First-principles data

Q: What does GGA-PBEsol give for a mercury atom occupying an aluminum lattice site (HgAl) in AlInLi$_{2}$Se$_{4}$ (I$\bar{4}$) (1 in every 4 substituted)?
A: The substitutional energy is 2.95 eV.

Task: estimate the WC result for Zr$_{3}$ScSi$_{4}$ (Imm2).
Answer: density of states within about 0.4 eV of the Fermi energy 0.387 states/eV per atom

Q: What does MACE-MPA-0 (machine-learned potential) give for YCd4SbSO3 (P4mm)?
A: The cell volume per atom is 20.0 Å³ per atom.

Task: estimate the r²SCAN+rVV10 result for WNbSe$_{4}$ (P$\bar{3}$m1).
Answer: unit cell dimension a 3.383 Å and lattice parameter c 26.06 Å

Q: What does PET-OMat-S (machine-learned potential) give for a neutral antimony vacancy (VSb) (8-fold site) in GaHf$_{2}$Sb$_{3}$ (P$\bar{4}$m2) (supercell size: 24 atoms, reference: pure elements)?
A: The defect formation enthalpy ΔH$_{f}$ is 1.98 eV.

Q: What does GGA-PBEsol give for a neutral gallium vacancy (VGa) in GaInNAs (R3m) (28 atoms per supercell)?
A: The largest displacement magnitude among host-lattice atoms is 0.483 Å.

Q: What does r²SCAN+rVV10 give for La2AlGaO6 (R-3)?
A: The cell volume per atom is 11.3 Å³ per atom.

Q: What does rev-vdW-DF2 give for a neutral Nb vacancy in FeNbSe4 (P-6m2) (24-atom cell)?
A: The average displacement of first-nearest-neighbor atoms away from the defect site is 0.013 Å and the largest displacement magnitude among host-lattice atoms is 0.079 Å.